First-principles data

rock-salt RaSe (Fm-3m) | r2SCAN+rVV10 | bulk modulus 38 GPa
Cu2SSnTe3Zn (No. 8) | r2SCAN+rVV10 | bulk modulus 60 GPa
monoclinic AlNbO4 | r2SCAN | bulk modulus 193 GPa
AgAsIn2S2 (No. 119) | r2SCAN | bulk modulus 58 GPa
NScZr3 (No. 221) | PBEsol | bulk modulus 133 GPa
CuGePS (No. 160) | r2SCAN+rVV10 | bulk modulus 90 GPa
PbIn2S4 (Pnma) | r2SCAN+rVV10 | bulk modulus 70 GPa
AgZnZr (No. 107) | r2SCAN | bulk modulus 106 GPa
AlTi8 (No. 63) | r2SCAN | bulk modulus 119 GPa
CaNaO6TaTi (No. 7) | r2SCAN+rVV10 | bulk modulus 169 GPa
Nb3Co2Si (Fd-3m) | r2SCAN | bulk modulus 202 GPa
In3O2Sr7 (No. 139) | r2SCAN | bulk modulus 34 GPa
MnTe2Y6 (No. 189) | r2SCAN | bulk modulus 55 GPa
OSn (No. 29) | r2SCAN+rVV10 | bulk modulus 20 GPa [experiment: OSn (P4/nmm): bulk modulus = 35 GPa]
SrMn2O(PO4)2 (C2) | r2SCAN+U | bulk modulus 71 GPa
Al3Sb3Zr10 (No. 189) | r2SCAN | bulk modulus 113 GPa